| Compound | Space group | Functional | Result |
|---|---|---|---|
| CaO10P2Sn2 | Fddd | r2SCAN+SOC | spin-splitting energy ΔE (VB) 0.00 meV; VB spin-splitting coefficient α 0.00 eV Å; spin splitting of the conduction band 0.00 meV; k-linear conduction-band spin-splitting coefficient 0.00 eV Å |
| alpha-HgS | - | r2SCAN+SOC | spin-splitting energy ΔE (VB) 54 meV; VB spin-splitting coefficient α 0.51 eV Å; spin splitting of the conduction band 2 meV; k-linear conduction-band spin-splitting coefficient 0.16 eV Å |
| K6MgO4 | P63mc | r2SCAN+SOC | spin-splitting energy ΔE (VB) 0.00 meV; spin splitting of the conduction band 0.00 meV |
| KHf2(AsO4)3 | R-3c | r2SCAN+SOC | spin-splitting energy ΔE (VB) 0.00 meV; VB spin-splitting coefficient α 0.00 eV Å; spin splitting of the conduction band 0.00 meV; k-linear conduction-band spin-splitting coefficient 0.00 eV Å |
| AgCl4F | C2/c | r2SCAN+SOC | spin-splitting energy ΔE (VB) 0.00 meV; VB spin-splitting coefficient α 0.00 eV Å; spin splitting of the conduction band 0.00 meV; k-linear conduction-band spin-splitting coefficient 0.00 eV Å |
| PbS | P63/mmc | r2SCAN+SOC | spin-splitting energy ΔE (VB) 0.00 meV; VB spin-splitting coefficient α 0.00 eV Å; spin splitting of the conduction band 0.00 meV; k-linear conduction-band spin-splitting coefficient 0.00 eV Å |
| ClH3Ra2 | P-3m1 | r2SCAN+SOC | spin-splitting energy ΔE (VB) 0.00 meV; VB spin-splitting coefficient α 0.00 eV Å; spin splitting of the conduction band 0.00 meV; k-linear conduction-band spin-splitting coefficient 0.00 eV Å |
| C16H11CdIN2O | P-1 | r2SCAN+SOC | spin-splitting energy ΔE (VB) 0.00 meV; VB spin-splitting coefficient α 0.00 eV Å; spin splitting of the conduction band 0.00 meV; k-linear conduction-band spin-splitting coefficient 0.00 eV Å |
| OZn | R3m | r2SCAN+SOC | spin-splitting energy ΔE (VB) 0.00 meV; spin splitting of the conduction band 0.00 meV |
| AuCl4Rh | C2/c | r2SCAN+SOC | spin-splitting energy ΔE (VB) 0.00 meV; VB spin-splitting coefficient α 0.00 eV Å; spin splitting of the conduction band 0.00 meV; k-linear conduction-band spin-splitting coefficient 0.00 eV Å |
| AgRb2Sb | Cmcm | r2SCAN+SOC | spin-splitting energy ΔE (VB) 0.00 meV; VB spin-splitting coefficient α 0.00 eV Å; spin splitting of the conduction band 0.00 meV; k-linear conduction-band spin-splitting coefficient 0.00 eV Å |
| BaBiS3 | P2_12_12_1 | r2SCAN+SOC | spin-splitting energy ΔE (VB) 9 meV; spin splitting of the conduction band 44 meV |